| Compound | Space group | Case | Theory | Calculated band gap [eV] | measured |
|---|---|---|---|---|---|
| WAsF | P6̄m2, no. 187 | - | LAK | 0.0 | - |
| copper gallium oxide (CuGaO₂) | P4mm, no. 99 | - | optB88-vdW | 0.0 | CuGaO2 (delafossite): optical gap = 3.6 eV (direct absorption edge) |
| ordered ZnS₀.₅Se₀.₅ | P4̄m2, no. 115 | - | r²SCAN | 2.0 | - |
| Sr₃MgPtO₆ | R3̄c, no. 167 | - | HSE06@PBE | 4.3 | - |
| zinc germanium nitride (ZnGeN₂) | R3m, no. 160 | lattice fixed to that of ZnSiN₂ | GGA-PBE | 0.0 | unstrained ZnGeN2 (Pna21): band gap = 3.3 eV (approximate value) |
| MoVP₂F₂ | P6̄m2, no. 187 | - | r2SCAN+rVV10 | 0.0 | - |
| ordered Sn₀.₄Ge₀.₆Te | C2/m, no. 12 | (001) plane strained biaxially by +1% | rev-vdW-DF2 | 0.3 | - |
| Ba₃B₂As₄ | P2₁2₁2₁, no. 19 | under 4 GPa pressure | HSE06@PBE | 1.4 | - |
| Pb₂ZrSnO₆ | P4/mmm, no. 123 | - | HSE06@PBE | 3.6 | - |
| Mg₂ZnO₃ | P3̄m1, no. 164 | - | HSE06@PBE | 5.0 | - |
| w-aluminum nitride | - | - | mBJ | 5.2 | band gap = 6.2 eV (wurtzite, 298 K) |
| ScInAlN3 | P3m1 | +5.4% shear strain between [1-100] and [0001] | r²SCAN | 1.3 | - |